Simulation summary

Compound	Space group	Method	Remark	Result
Mg3Fe9O15N	R3m, No. 160	hybrid DFT (HSE06)	-	calculated minimum direct energy gap 2.67 eV
YCu2O4	C2/c, No. 15	hybrid DFT (HSE06)	-	calculated minimum direct energy gap 1.91 eV
Cs2CeO3	Cmc21, No. 36	hybrid DFT (HSE06)	-	calculated minimum direct energy gap 4.08 eV
VCrAl	I4mm, No. 107	DFT (r2SCAN)	-	calculated minimum direct energy gap 0.34 eV
Ca3ZrO5	Pnma	DFT (r2SCAN)	-	calculated minimum direct energy gap 3.85 eV
BaPrInTiO6	Pc, No. 7	hybrid DFT (HSE06)	4f levels left out	calculated minimum direct energy gap 4.84 eV; calculated Eg^SOC 4.78 eV
VSb2Te4	R-3m, No. 166	r²SCAN+rVV10	-	calculated minimum direct energy gap 0.24 eV
In2SiO5	Pnma, No. 62	DFT (r2SCAN)	-	calculated minimum direct energy gap 2.78 eV